First-principles data

the isolated neutral H–Fe diatomic system (lowest electronic state found, spin-unrestricted) was studied in scalar-relativistic r2SCAN, where its ⟨S^2⟩ at 0.25 Å separation equals 3.75, its ⟨S^2⟩ at 0.3 Å separation equals 3.75, its ⟨S^2⟩ at 0.35 Å separation equals 3.75, its ⟨S^2⟩ at 0.4 Å separation equals 3.75, its ⟨S^2⟩ at 0.45 Å separation equals 3.76 and its ⟨S^2⟩ at 0.5 Å separation equals 3.76.
sulfur-doped GaAs (F-43m) with a dopant concentration of 3.4×10²⁰ atoms/cm³ (1.56% of the arsenic replaced) (periodic array of neutral dopants, at the undoped r2SCAN lattice, no spin-orbit coupling) was studied in DFT-r2SCAN (remark: the same calculation in HSE06 missed its lab check), where its computed change in E_g with doping (host-like valence edge to host-like conduction edge) equals -0.064 eV.
The reaction [C2H6N]* + Ru(dmbd)(CO)3 → [C2H6N]Ru(dmbd)(CO)2* + CO (Ru(dmbd)(CO)3 = tricarbonyl(2,3-dimethylbutadiene)ruthenium) at a full inhibitor layer of bis(dimethylamino)dimethylsilane (bound by SiMe2(NMe2)2 → SiC4H12N* + C2H6N*; 1.1 per nm²), less one molecule per cell, on bare TiN(100) (1.78 nm² cell) was studied in rev-vdW-DF2//r2SCAN+rVV10 (remark: not checked against measurements), where its reaction energy from the separated reactants to the adsorbed products equals 0.87 eV and its net reaction energy with reactants and products at infinite separation equals 1.06 eV.
the bond scission of adsorbed COH that gives CO* and H* on ruthenium (10-15) was studied in harmonic transition-state theory on rev-vdW-DF2 (remark: this method missed its lab check on barriers), where its log10 of the forward rate constant in s⁻¹ at 200 °C equals 10.3, its log10 of the forward rate constant in s⁻¹ at 300 °C equals 10.7, its log10 of the forward rate constant in s⁻¹ at 400 °C equals 11.0 and its log10 k_b (s⁻¹ per site, unit coverages) at 300 °C equals 1.4.
one Ge atom in Cu(110) (substitutional site, top surface layer) was studied in rev-vdW-DF2, where its vertical position of Ge above the clean surface's outermost atoms equals 0.19 angstrom, its Ge off-centering distance equals 0.19 angstrom, its nearest-neighbor Ge–Cu distance equals 2.55 angstrom, its net Bader charge of Ge equals 0.03 e and its greatest distance moved by a host atom equals 0.04 angstrom.
Within LDA on r2SCAN+rVV10 geometries, a TiN(001)/P4mm-BaTiO3(001)/TiN(001) capacitor under short-circuit boundary conditions (17 cation planes thick, ending in TiO2, rock-salt TiN strained to fit the film, abrupt single-domain model) (remark: the same calculation in r2SCAN+rVV10 missed its lab check; the electrode is strained by up to 6.1%; carriers spilled into the film in r2SCAN+rVV10, so barriers and fields reflect a pinned band edge, not the interface; includes any change in the interface's bonding) is found to have an electron barrier change ΔΦ_n upon polarization switching (away from the electrode minus toward it) of 0.18 eV.
Within transition-state theory on HSE06-D3(BJ)//r2SCAN+rVV10, the reaction O-H* + MoCl5 → O-MoCl4* + HCl on non-crystalline TiO2 with 4.1 surface OH groups per square nanometer (1.46 nm² cell, gas at 10 Pa) (remark: r2SCAN+rVV10 missed its lab check on sticking probabilities; includes a surface proton's move; one patch of a glass that a learned potential made; with estimated vibrations) is found to have an E_a(from adsorbed state, 250 °C) in the Arrhenius rate law of 0.51 eV and a log10 of the first-order rate constant for reaction of the adsorbed species, in s⁻¹, at 250 °C of 7.8.
Within RPBE on rescaled rev-vdW-DF2 geometries, C in place of one Si atom in the top plane of the Si-terminated C49-TiSi2(021) surface (axes a < c < b) (remark: the same calculation in rev-vdW-DF2 missed its lab check on pure metals; the real surface would probably be partly covered by its own adatoms) is found to have a substitution energy of C for Si (C referenced to gas-phase CH4 minus 2 H2, Si to solid Si) of 2.39 eV and an energy of the impurity at this site relative to the same kind of site 5.4 Å deep (negative means more stable here) of -0.89 eV.
A C atom (in CH2O; bonded to 2 H and O, and to 2 Mo of the surface) of the adsorbed product of the step OMe* → H2C=O* + H* (earlier: OMe is adsorbed alone) on bare Mo(110) (coverage 0.89 per nm²) was studied in RPBE ΔSCF on r2SCAN+rVV10 geometries (remark: not checked against measurements; the product may have lower forms), where its core-level C 1s binding-energy shift (relative to C bonded to 3 H and O in gaseous MeOH, after adding the adsorbate-free surface's work function) equals -2.69 eV.
Within r2SCAN-D4//PBE0-D3(BJ), the gas-phase reaction Al(CH3CH(CH3)O)Cl2 → AlHCl2 + CH3C(CH3)O (remark: the same calculation in ωB97M-V missed its lab check on main-group barriers; the saddle lies below the separated products) is found to have a ΔH‡ at 298 K for one step of 103.4 kJ mol⁻¹.
Within RPBE on r2SCAN geometries, Ru substituted at the Zr position in non-crystalline Ni50Zr50 (mean over sites) (remark: not checked against measurements; a learned potential made the glass; only 2 sites gave a value) is found to have a substitution energy relative to bulk Ru and bulk Zr of 0.09 eV.
Within DFT-r2SCAN, interstitial O in amorphous In-Ga oxide (In:Ga = 1:2) (charge 0, as a peroxide ion, with O bonded to Ga at 1.91 Å, Ga at 1.94 Å, and O bonded to Ga at 1.99 Å, Ga at 2.03 Å) (remark: a learned potential made the glass) is found to have an interatomic distance in the O–O bond of 1.455 angstrom, a highest harmonic LVM wavenumber of the defect in a rigid host of 947 cm⁻¹ and an average Bader charge of those O atoms of -0.71 e.
Within transition-state theory on rev-vdW-DF2//r2SCAN+rVV10, the reaction Ru(PhEt)(Et-chd·H)* + H2 → Ru(Et-chd·H)(H2)* + PhEt on amorphous SiO2 with 4.1 OH per nm², carrying the product of O-H* + Ru(PhEt)(Et-chd) → O-Ru(PhEt)(Et-chd·H)* (1.45 nm² cell, gas at 10 Pa) (remark: not checked against measurements; a lower path may exist; from a constrained structure, not a true saddle; one patch of a glass that a learned potential made; the precursor's own reaction is doubtful; the slab has a lower form; with estimated vibrations) is found to have a log10(net TOF / s⁻¹) at 150 °C, without competing reactions of -22.2, a log10(net TOF / s⁻¹) at 250 °C, without competing reactions of -17.3, a log10(net TOF / s⁻¹) at 350 °C, without competing reactions of -13.9 and a log10(net TOF / s⁻¹) at 450 °C, without competing reactions of -11.5.
the polar Pca2₁ phase of ZrO2 with 25 cat.% Sn (stress-free, one quasi-random Zr24Sn8O64 cell, uniform polarization reversal with the polar and spacer layers swapping roles) was studied in r2SCAN+rVV10, where its volume per cation at the transition state equals 35.69 Å³ and its computed energy band gap (at the transition state) equals 4.32 eV.
an unsupported 6-cation-layer slab model of the (11-20) surface of α-Al2O3 (corundum, R-3c) (indexed on a 4.8 × 4.8 × 13.0 Å cell, with 5 H2O taken up on each face per 36 Å² cell) was studied in r2SCAN on r2SCAN+rVV10 geometries (remark: not checked against measurements; some molecules are loosely bound and turn easily; sensitive to the arrangement of H), where its magnitude of the vacuum-level step across the film equals 0.00 eV.
Within ωB97M-V/C-PCM//B3LYP-D4 with no outer waters, the reaction [Ge(OH)5]⁻ + C2H2O4 ⇌ [Ge(C2O4)(OH)3(H2O)]⁻ + H2O in aqueous solution (ligand, in any protonation state: oxalate) (remark: not checked against measurements, and ωB97M-V/SMD's mean absolute error on binding constants is 8.1 log units) is found to have a log K at 25 °C of 13.9.
A surface Hf atom (bonded to 6 O and H; 1.6 Å below the adsorbate-free surface's top heavy atom; one of 2 alike) beside intact adsorbed SiH4 on (-111)-oriented monoclinic HfO2 after surface hydroxylation (2.3 × 10¹⁴ terminal and 2.3 × 10¹⁴ bridging OH groups/cm²) (coverage 0.76 per nm²) was studied in r2SCAN ΔSCF on r2SCAN+rVV10 geometries (remark: its lab check passed, but had no case like this; its calibration, in a metal, may not carry over; less sure for a transition metal in a compound), where its Hf 4f7/2 binding energy (referenced to the vacuum level of the adsorbate-free surface, calibrated to one measured line) equals 21.39 eV.
a short-circuited metal-ferroelectric-metal capacitor of P4mm PbTiO3(001) with SrO-terminated SrRuO3(001) as the metal (17 cation planes thick, ending in TiO2, cubic perovskite SrRuO3 strained to fit the film, abrupt single-domain model, with Zr in place of all the outermost cations at its top interface, polarized away from the top interface) was studied in spin-polarized r2SCAN+rVV10 on geometries relaxed without spin (remark: the same calculation in HSE06 missed its lab check; sensitive to spin; carriers spilled into the film in r2SCAN+rVV10, so barriers and fields reflect a pinned band edge, not the interface), where its n-type SBH (polarization away from the interface) equals 0.79 eV, its electron barrier Φ_e at the interface with positive bound polarization charge equals -0.32 eV, its Schottky barrier for holes Φ_Bp (P away from the contact) equals 1.18 eV and its hole barrier height for polarization directed toward the interface equals 2.29 eV.
The reaction Al(PMe3)* + PMe3(g) → Al(PMe3)2* at a top Al atom (originally bonded to 4 F and 2 O) on amorphous AlOF (a-AlOF) (in a rebuilt form of the surface, 1.39 nm² cell) was studied in HSE06-D3(BJ)//r2SCAN+rVV10 (remark: not checked against measurements; a state may be metastable; one site of one small amorphous model), where its reaction energy for uptake of the ligand equals 0.19 eV.
Within harmonic transition-state theory on optB88-vdW//rev-vdW-DF2, the dissociation of adsorbed HCl into adsorbed Cl and H on Co/Si-terminated CoSi2(110) (remark: the same calculation in rev-vdW-DF2 missed its lab check on barriers) is found to have a log10 of the forward rate constant in s⁻¹ at 200 °C of 11.6, a log10 of the forward rate constant in s⁻¹ at 300 °C of 11.6, a log10 of the forward rate constant in s⁻¹ at 400 °C of 11.7, a log10 k_b (s⁻¹ per site, unit coverages) at 300 °C of 3.8 and a log10 of the reactive sticking probability at 300 °C of -0.3.
gaseous Mo(NH3) (name: amminemolybdenum) was studied in ωB97M-V without VV10//ωB97X-D3(BJ) (remark: not checked against measurements; a ground state's spin is unsure), where its average static electronic dipole polarizability equals 18.1 Å³.
Within DFT-r2SCAN, Al interstitial in a-TeO2 (charge +3, mean over cells) (remark: not checked against measurements; a learned potential made the glass; a saddle is unconfirmed; a lower path may be missing) is found to have an E_m (10 Å, from lowest-energy site) of 2.98 eV.
Within DFT-r2SCAN, molecular N2 trapped interstitially in an amorphous In/Ga/Zn oxide, In:Ga:Zn = 2:1:1 (at a site beside a void where it rests at charge 0 as an N2 molecule, with N bonded to In at 2.43 Å, and N bonded to no metal, Fermi level at the conduction band minimum, against N2 gas) (remark: a learned potential made the glass; not checked against measurements; without dispersion; one site in one model) is found to have an E_f (q = 0) of 1.79 eV.
Within r2SCAN with spin–orbit coupling + Boltzmann transport with a constant mean free path, cubic CaCu4In in F-43m (r2SCAN structure) (remark: not checked against measurements) is found to have a transverse ordinary magnetoresistance Δρ/ρ_0 (three-axis mean, B × mean free path = 100 T·nm) of 1.0 %, a transverse ordinary magnetoresistance Δρ/ρ_0 (three-axis mean, B × mean free path = 1000 T·nm) of 31 %, a three-axis-averaged longitudinal orbital magnetoresistance at Bλ = 100 T·nm of 0.57 % and a three-axis-averaged longitudinal orbital magnetoresistance at Bλ = 1000 T·nm of 13 %.
Within r2SCAN on HSE06 geometries, Si on N's site in wurtzite AlN in P63mc (charge 0, spin 1/2, about C1 symmetry, nucleus: Al with 3 N at 1.88 to 1.89 Å and 1 Si at 2.25 Å, 2.25 Å from the atom with the most spin) (remark: the isotropic part lacks core polarization) is found to have an a_iso(²⁷Al) of -14.9 MHz and a b(²⁷Al) = (A_∥ − A_iso)/2 of 0.42 MHz.
the reaction of the HF2⁻ anion with Si(GeH3)3–GeH3 (model compound for SiGe) that cleaves the Si–Ge linkage in water (3 further explicit waters, etchant at 1 mol/L, associative path) was studied in r2SCAN-D4/SMD//B3LYP-D4 (remark: this method missed its lab check; ωB97M-V's barriers for Ge and SiGe are far above those from measured etch rates), where its ΔG‡(25 °C, largest rise from reactants or any earlier minimum) equals 104.4 kJ mol⁻¹ and its log10 of the Eyring rate constant per bond (s⁻¹) at 25 °C and 1 M etchant equals -5.5.
the isolated neutral As–Ru diatomic system (lowest electronic state found, positive if the Ru end is positive) was studied in scalar-relativistic r2SCAN, where its dipole moment at R = 1.3 Å equals -1.34 D, its dipole moment at R = 1.4 Å equals -0.64 D, its dipole moment at R = 1.5 Å equals -0.11 D, its dipole moment at R = 1.6 Å equals 0.31 D, its dipole moment at R = 1.8 Å equals 0.41 D and its dipole moment at R = 2 Å equals 1.85 D.
Within LAK + Boltzmann transport with a constant mean free path, hexagonal AsRuZr in P-62m (r2SCAN structure) (remark: the same calculation in r2SCAN missed its lab check; so anisotropic that a polycrystal's value can lie far from the mean) is found to have a normal Hall coefficient at 295 K (low field along a, negative for n-type conduction) of -0.629 ×10⁻¹⁰ m³/C, a low-field ordinary Hall coefficient R_H at 295 K for B ∥ c of 18.8 ×10⁻¹⁰ m³/C and an ordinary Hall coefficient R_0 in the weak-field limit at 295 K, averaged over directions (negative for electron-like carriers) of 5.83 ×10⁻¹⁰ m³/C.
Within r2SCAN + Boltzmann transport, C54 TiSi2(001) under a thin melt-quenched Ru layer (layer of 30 atoms per nm², mean of 2 samples, 157 Å² surface cell, with a the shortest axis and c the longest) (remark: this method missed its lab check on pure metals; a learned potential made the layer; the bare face reconstructs in this cell; so thin a layer can crystallize, which makes the result depend on the cell) is found to have a 1 − p, with p the Fuchs specularity parameter (0 for specular reflection) of 0.623, a dρ/d(1/t) per surface in the thick-film limit, averaged over transport directions of 10.23 μΩ cm nm, a one surface's contribution to (ρ − ρ_0)d in a thick film with current along [100] of 10.92 μΩ cm nm and a one surface's contribution to (ρ − ρ_0)d in a thick film with current along [010] of 9.53 μΩ cm nm.
Within RPBE//r2SCAN+rVV10, an inhibitor layer of butanethiol (bound by BuSH → C4H9* + S* + ½ H2) on bare W(110) (1.48 nm² cell) (remark: r2SCAN+rVV10 missed its lab check on layers' densities and losses; the first product reacted further; this form may be reached only by further steps) is found to have a reaction energy per molecule for raising the grafting density from 0 to 0.7 nm⁻² of -2.64 eV, a reaction energy per molecule for raising the grafting density from 0.7 to 1.3 nm⁻² of -2.67 eV, a reaction energy per molecule for raising the grafting density from 1.3 to 2 nm⁻² of -2.69 eV and a reaction energy per molecule for raising the grafting density from 2 to 2.7 nm⁻² of -1.64 eV.
Within DFT-r2SCAN, a Zn atom (neighbours O at 1.92, 1.98 and 1.99 Å; nearest metal Zn at 2.70 Å; 1.83 Å from the defect) at an O vacancy (charge +1; the missing O was bonded to 1 Ga and 2 Zn; nearest metals Ga at 1.8 Å, Zn at 1.8 Å, Zn at 1.8 Å, Zn at 3.1 Å and Zn at 3.4 Å) in amorphous Ga-Zn-O with Ga:Zn = 1:5 (remark: not checked against measurements; a learned potential made the glass; the isotropic part lacks core polarization; this form is never the stable one in HSE06) is found to have an isotropic part of the ⁶⁷Zn hyperfine interaction of 48.9 MHz, a ⁶⁷Zn HFC tensor principal value of least magnitude of 43.4 MHz, a zinc-67 principal hyperfine parameter A of intermediate magnitude of 49.7 MHz and a principal ⁶⁷Zn hyperfine coupling constant of largest magnitude of 53.5 MHz.
Hf(NO3)4 adsorbed on amorphous Si3N4 surface with 4.3 NH2 nm⁻² and 4.3 NH nm⁻² (1.16 nm² cell) was studied in HSE06-D3(BJ)//r2SCAN+rVV10 (remark: not checked against measurements; one patch of a glass that a learned potential made; the slab has a lower form), where its molecular adsorption energy, E(surface + molecule) − E(surface) − E(molecule) equals -1.85 eV.